Within r2SCAN with independent particles and r2SCAN's gap, where absorption reaches 1 per μm, BaCdSbH (P3m1) (remark: by direct transitions alone, 0.08 eV above the indirect gap) is found to have a photon energy at which the absorption coefficient reaches 1 μm⁻¹ of 1.47 eV. LuO(OH) (P2₁/m) was studied in PBE, where its formation energy equals -2.59 eV per atom. zirconium molybdenum antimonide (Zr₃MoSb₂) (P4̄m2) was studied in a learned potential, on a structure that the potential relaxed and DFT didn't, where its equilibrium volume V_0 from ML force field relaxation only (no DFT relaxation) equals 20.83 Å³ per atom, its E_f (MLIP energy and geometry, not DFT-relaxed) equals -0.609 eV per atom and its MLIP energy above competing phases (MLIP-relaxed structure, no DFT relaxation) equals 87 meV per atom. BiAl(BO₃)₂ (R3̄) was studied in r²SCAN, where its static relative permittivity equals 16.8. Within r2SCAN+rVV10, cesium aluminum phosphide (Cs₃AlP₂) (Ibam) is found to have a D_calc of 3.89 g/cm³ and a cohesive energy per atom of 2.81 eV per atom. Mo(PO₄)N (Cmc2₁) was studied in r²SCAN, where its cell volume per atom equals 14.3 Å³ per atom. scandium tungsten carbide (ScWC₂) (P6₃/mmc) was studied in PBEsol, where its degree of current spin polarization (negative when minority-spin dominated) equals 0.0 %. Within r2SCAN+rVV10, AlOBr (P2₁/c) is found to have a net magnetization of 0.00 μB per atom. Within HSE06, dolomite-type BaTi(BO3)2 (R-3) is found to have a theoretical smallest direct gap of 4.24 eV. Hg₂AsCl (Pmma) was studied in r2SCAN+D4, averaged at 300 K, where its direction-averaged hole mass equals 0.40 m_e. Within r2SCAN+rVV10, Cr₂Se₂IBr (Pmmm) is found to have a net magnetization of 1.00 μB per atom. Within HSE06, Na₂CaSiO₄ (I4̄) is found to have a theoretical band gap E_g of 5.23 eV. Within r²SCAN, In₂TeBr (R3̄m) is found to have a theoretical band gap E_g of 0.00 eV. Li₂AlO₂F (P3̄m1) was studied in r²SCAN, where its cell volume per atom equals 8.0 Å³ per atom. Within r2SCAN+rVV10, sodium protactinium oxide (NaPa₃O₈) (Pm3̄m) is found to have a formation energy of -3.74 eV per atom. Within r2SCAN, for the best-conducting or the mean polarisation, vanadium cobalt boride (VCoB) (Pnma) is found to have a ħω_p of the lowest plasmon (most conductive polarisation or polarisation average) of 23.74 eV.